Computed values

Q: What does PBEsol give for Li6Cu2In (Immm, no. 71)?
A: The formation energy is -0.07 eV per atom.

Task: estimate the PBEsol result for MgNiN (P4/mmm, no. 123).
Answer: volume 11.4 Å³ per atom

Task: estimate the SCAN result for VCrMnGe (F-43m, no. 216) (remark: doubtful).
Answer: calculated band gap 0.00 eV

Task: estimate the PBEsol result for HfMo2Sn (P21/m).
Answer: mean distance from the Mo site to its 14 nearest neighbours 2.982 Å